Calculated properties

When tetragonal cadmium fluoride in P4₂/mnm, tetragonal ((001) biaxial strain, ε = +2.4%) is calculated with r²SCAN, the conduction-band effective mass is 0.45 mₑ. In the lab, unstrained CdF2 (Fm-3m) shows an electron mass of 0.4 m_e.

We ran PBEsol on trigonal ordered In₀.₅Al₀.₅YN₂ in P3m1, trigonal ((0001) biaxial strain, ε = +0.5%) and found that its conduction-band effective mass is 0.16 mₑ.

When cubic MgTlH₃ in Pm3̄m, cubic is calculated with PBEsol, the conduction-band effective mass is 0.24 mₑ.

We ran GFN1-xTB (tight binding) on orthorhombic ordered Zr₀.₂₅Ti₀.₇₅O₂ in C222, orthorhombic (ε_[001] = +1%, uniaxial) (remark: doubtful) and found that its conduction-band effective mass is 1.27 mₑ.

When monoclinic Cd₃Be₃S₅Se in Cm, monoclinic is calculated with PBEsol, the conduction-band effective mass is 0.22 mₑ.

When BaCaTi2O6 in Pm (at 4 GPa) is calculated with PW91, the conduction-band effective mass is 0.67 mₑ.

When Al8Se5S3 in P3m1 is calculated with RPBE+D3, the conduction-band effective mass is 0.80 mₑ.

We ran LDA on Sc2BiAlO6 in R3 and found that its conduction-band effective mass is 0.91 mₑ.